Simulation summary

When an AlF3(10-14)/CaO2(001) stack is calculated with r2SCAN+rVV10, the work of separation W_sep is 0.586 J m⁻², the d_min (film–substrate) is 1.86 Å and the dipole potential step across the interface is 1.45 eV.
When an Yb(111)/cubic C(111) stack is calculated with r2SCAN+rVV10, the d_min (film–substrate) is 2.21 Å.